- Fd-3m Y2Ti2O7 (110) deposited on F-43m CdS (110): r²SCAN+rVV10 work of separation 0.50 J m⁻², shortest film–substrate distance 2.19 Å, interface dipole potential -0.79 eV
- F-43m CdSe (111)A deposited on R-3m Sb2Te3 (0001): r²SCAN+rVV10 work of separation 0.36 J m⁻², shortest film–substrate distance 3.20 Å, interface dipole potential 0.42 eV
- a-Al2O3–crystalline VZrN2 interface, with 7 interfacial O atoms per nm²: r2SCAN (remark: a learned potential made the glass) workfunction of the detached gate metal 5.205 eV
- P-6m2 WC(10-10) on P43212 Cu2S(101): r²SCAN+rVV10 with HSE06 band edges (remark: this method failed a lab check: a barrier's change between two metals on one substrate) Schottky barrier to the conduction band 0.52 eV, Schottky barrier to the valence band 0.80 eV